DFT results

Compound & System & Theory & Energy of mixing from VReS4 and VReSe4 as such sheets [meV/atom] \\
\hline
ReVSeS3 & nanosheet & PET-OMat-S (machine-learned potential) & 2.223 \\